formula & system & theory & remark & result \\
\hline
S substituting for Si at the Σ11 (113)[1-10] symmetric tilt grain boundary in fluorite CoSi2 & substituting for Si 0.9 Å from the boundary plane, one solute atom per 0.94 nm² & r²SCAN & not checked against measurements & segregation energy from a substitutional site in bulk CoSi2 (negative if bound) -0.35 eV \\
Si substituting for Co at the coincidence interface of Si-terminated CoSi2(111) with Ru(0001) & one antisite defect in every 0.86 nm², 7:13 surface cells coincident, 5.2° twist, Ru lattice strained by 2% and 2% & r²SCAN & not checked against measurements; an idealized interface, with no sites tried inside the Ru & segregation energy from a substitutional site in bulk CoSi2 (negative if bound) (most stable site) -0.97 eV \\